Computed values

| compound | symmetry | case | theory | remark | result |
|---|---|---|---|---|---|
| macedonite (PbTiO3) | - | Ag_{i} | HSE06 hybrid DFT | - | d_NN(Ag–O) at q = +3 1.95 Å; d_NN(Ag–O) at q = +1 2.31 Å |
| an extra Co atom in amorphous ZnSnO3 | - | charge +3, mean over cells' lowest sites | r2SCAN meta-GGA | this method missed its lab check; a learned potential made the glass | d_NN of Co 1.84 Å |
| BPSG with an atomic ratio B:P:Si = 3:2:14 (modeled as Si28B6P4O75) | - | reaction Si-O + HCl → Si-Cl + H-O of one molecule with one Si-O bond, single 1.61 Å bond picked for low TS energy, attacked Si 4-fold coordinated by O, leaving O 2-fold coordinated by Si, bond angle at that O 140° | r²SCAN+rVV10 | barely checked against measurements; the glass is a bond-switching model; probably about 0.2 eV too low, to judge by coupled cluster on molecules; the highest of 2 saddles; the attacked bond doesn't fully break | transition state energy E_TS (referenced to the free gas and pristine glass) 0.96 eV; energy barrier relative to the most stable pre-reaction complex at the bond 0.98 eV |
| a-In–Ga–Zn–O with cation ratio In:Ga:Zn = 2:1:3 | - | O atom (neighbours Zn at 2.06 Å (which has 4 O), Zn at 2.13 Å (5 O), In at 2.14 Å (5 O), In at 2.16 Å (6 O)), quenched structure 4, no defects, broadening of 1 eV, energy axis shifted so the ZnO peak matches experiment | r²SCAN with a full core hole | such values missed their lab check; a learned potential made the glass | oxygen K-edge photoabsorption onset (defined by σ reaching 0.25 Mb) 531.10 eV; absorption-weighted mean photon energy ⟨E⟩ at the O K edge from 528 to 548 eV 538.41 eV; oxygen K-edge absorption peak energy (1st of 3 peaks) 532.6 eV; O K-edge XAS peak position (peak 2 of 3) 540.2 eV; O K-edge photoabsorption peak location (no. 3 of 3) 543.2 eV |
| shorted parallel-plate capacitor made of (0001)-oriented WZ Zn0.67Mg0.33O and (111)-oriented, nitrogen-terminated HfN electrodes | - | 8 cation planes in the film, cation-ordered with zigzag chains of the minority species, lattice mismatch taken up by straining the rock-salt HfN, sharp-interface monodomain model | LDA on r²SCAN+rVV10 geometries | the same calculation in r2SCAN+rVV10 missed its lab check; an electrode reconstructed; a band edge is near the Fermi level in r2SCAN+rVV10, so carriers may spill into the film; includes any change in the interface's bonding | Φ_n(P away from electrode) − Φ_n(P toward electrode) 0.60 eV |
| flat-held layered hexagonal AlN containing P substituents on 2.08% of anion sites | - | Al48PN47 cell at its equilibrium lattice parameters | HSE06 on r²SCAN+rVV10 geometries | this method missed its lab check | calculated bandgap energy (counting any defect levels) 4.36 eV |
| pristine W(110) | - | Al atom (bonded to 3 C, and to 3 W of the surface) of intact adsorbed AlMe3, adsorbed at a surface density of 0.88 × 10¹⁴ per cm² | r²SCAN ΔSCF on r²SCAN+rVV10 geometries | not checked against measurements; at best metastable, as a reacted form is lower | core-level Al 2p3/2 binding-energy shift (relative to Al bonded to 3 C in gaseous AlMe3, after adding the adsorbate-free surface's work function) -2.26 eV; initial-state part of the Al 2p3/2 shift (relative to Al bonded to 3 C in gaseous AlMe3, after adding the adsorbate-free surface's work function) 0.79 eV; final-state (screening) part of the Al 2p3/2 shift (relative to Al bonded to 3 C in gaseous AlMe3, after adding the adsorbate-free surface's work function) -3.05 eV |
| dissociation of adsorbed CH3OH into adsorbed CH2OH and H on O-precovered Rh(111) (11.9 O atoms per nm²) | - | lateral cell area: 1.01 nm² | harmonic transition-state theory on r²SCAN+rVV10//rev-vdW-DF2 | the same calculation in rev-vdW-DF2 missed its lab check on clean surfaces' barriers; the layer rearranges into a higher form than its reference, and a lower one may exist; the barrier may be too high, as the path starts above the reactants' lowest state; the slab's lower magnetic state isn't used | log10(k_rev/s⁻¹) at 300 °C, per site at unit coverages 10.4 |
| reaction (Cp)* → cyclo[CCHCHCHCH]* + H* on Al/Cu-terminated θ-CuAl2(101) | - | - | rev-vdW-DF2 | not checked against measurements | reaction energy with each species adsorbed separately 0.30 eV |
| amorphous Ga-Zn oxide (Ga:Zn = 1:5) | - | O vacancy holding one H (charge 0; as H on metal; the missing O was bonded to 4 Zn; nearest metals Zn at 1.9 Å, Zn at 1.9 Å, Zn at 1.9 Å, Zn at 2.7 Å and Zn at 2.9 Å) | HSE06 hybrid DFT | not checked against measurements; a learned potential made the glass; it may ionize in a larger cell | energy of charge state q minus the mean energy of states q−1 and q+1 (q is never stable when positive) 0.59 eV |
| aqueous-phase oxidation of Si(OH)F-Si at its Si-Si bond (edge site, H-passivated Si10 cluster, (100) model) by H2O2 with HCl | - | 3 additional explicit water molecules, 1 M preassociated etchant, stepwise oxidation | ωB97M-V/SMD//B3LYP-D4 | this method missed its lab check; in ωB97M-V/SMD it lies below a neighboring minimum, so is no barrier from that side | relative Gibbs free energy of TS1 (Si-O bond forming and 2 H transfers, 25 °C, separated reactants set to zero) 48.4 kJ mol⁻¹ |
| W(001)/orthorhombic Hf0.5Zr0.5O2/W(001) stack with 6.0 extra O atoms per nm² | - | Hf atom (bonded to 6 O at 2.01 to 2.20 Å and 1 H at 2.30 Å; bonded to the added H; 3.0 Å into the orthorhombic Hf0.5Zr0.5O2 from the electrode's outer plane that the polarization points away from) at interstitial H (0.9 Å outside the electrode's outer plane that the polarization points away from) in a stack | r²SCAN ΔSCF | atoms' shifts narrowly missed their lab check; one small model of the interface; the stack has a lower, rebuilt form; the shift's zero is unsure by a few tenths of an eV; the frozen core made Hf's shifts 21% too large in test molecules | Hf 4f BE shift with respect to the mean pristine orthorhombic Hf0.5Zr0.5O2 line between 3 and 5.5 Å from the metal -0.11 eV |
| gas-phase proton-transfer reaction HfFI3 + HF → HfF2I2 + HI | - | - | transition-state theory with Eckart tunneling on r²SCAN-D4//ωB97X-D3(BJ) | the same calculation in ωB97M-V missed its lab check on rates | log₁₀ of the rate coefficient in cm³ molecule⁻¹ s⁻¹ at 100 °C in the high-pressure limit -10.9; log₁₀ of the rate coefficient in cm³ molecule⁻¹ s⁻¹ at 200 °C in the high-pressure limit -11.3; log₁₀ of the rate coefficient in cm³ molecule⁻¹ s⁻¹ at 300 °C in the high-pressure limit -11.4; log₁₀ of the rate coefficient in cm³ molecule⁻¹ s⁻¹ at 400 °C in the high-pressure limit -11.5 |
| AuAl2 | No. 225 | P_{i}, most stable, P-for-Au kick-out, P surrounded by 8 Al, host Au relaxed off lattice sites | r2SCAN meta-GGA | - | QTAIM atomic charge q(P) -2.39 e; phosphorus atomic volume V from Bader partitioning 30.4 Å3 |
| interstitial In in amorphous In2O3 | - | net charge +3, mean of the cells | DD-PBE0 on r²SCAN geometries | not checked against measurements; a learned potential made the glass; may be too low, as a lower state was found | activation barrier for moving 10 Å from the ground-state site 2.09 eV |
| HfN | No. 225 | V substituting for Hf at the cation-centred (111) coherent twin boundary | r2SCAN meta-GGA | - | net atomic charge of V from Bader analysis, site nearest the fault plane 1.19 e; d_min(V–X) at the site nearest the fault plane, X = any neighboring atom 2.294 Å; Bader charge of V far from the fault 1.41 e; d_NN(V) far from the fault 2.245 Å; relaxation volume at a bulk-like site far from the fault plane -3.1 Å3 |